Calculations on Au1 Rh3 (Pm3̄m) with DFT (r2SCAN) yield a heat of formation of 0.20 eV atom⁻¹. Calculations on Ni5Ag2Sb (I4/mmm) with DFT-PBEsol yield a lowest optical phonon frequency at Γ (imaginary shown as negative) of 102.9 cm⁻¹. With r²SCAN-L, we obtain for Cd1 Pb2 S6 Sn3 (C2/m) a strong optical absorption onset E_onset at 10 μm⁻¹ of 1.527 eV, a reflectance at 589 nm of 48.24 %, a n at 589 nm of 4.754, an extinction coefficient at 589 nm of 1.905, a n at 193 nm of 1.054 and an extinction coefficient at 193 nm of 1.675. With DFT (r2SCAN), we obtain for N5 Ta4 (I4/m) (under uniaxial strain of -3% in the [100] direction) a unit-cell edge length c of 4.292 Å, a crystal density of 13.29 g/cm³, an average nearest-neighbor distance of 2.094 Å, a minimum first-shell distance around Ta of 2.040 Å, a d_max from Ta to its first coordination shell of 2.206 Å and a mean transverse normal strain of 0.636 %. In experiments on unstrained N5 Ta4 (tetragonal, I4/m), a = 6.84, c = 4.241 Å.